DFT results

| Crystal | System | Method | Remark | Result |
|---|---|---|---|---|
| the second transition state in the aqueous cleavage of the Si-N bond of Si(NH2)3-NHSi(CH3)3 (a cluster model of SiCN) by H3PO4 | 3 further explicit waters, etchant at 1 mol/L, associative path; at this point: 2 H transfers | ωB97M-V/SMD//B3LYP-D4 | - | Wiberg bond index of the Si–N bond to the leaving group 0.69; IAO partial charge of the central Si 1.71 e; IAO atomic charge on the departing N atom -1.13 e |
| elementary step Ti(N(CH3)2)2Cl2* + AlI3* → Ti(N(CH3)2)2Cl* + AlClI3* over the Al-terminated (110) surface of Al3Ti | - | harmonic transition-state theory on r²SCAN+rVV10//rev-vdW-DF2 | the same calculation in rev-vdW-DF2 missed its lab check on barriers; may include the slab's own magnetism; the program warned about an electronic state; only an estimate, as no saddle converged; further bonds break past the saddle | common logarithm of the rate constant of the forward reaction in s⁻¹ per site, at 200 °C and unit coverages -1.8; common logarithm of the rate constant of the forward reaction in s⁻¹ per site, at 300 °C and unit coverages 0.9; common logarithm of the rate constant of the forward reaction in s⁻¹ per site, at 400 °C and unit coverages 2.8 |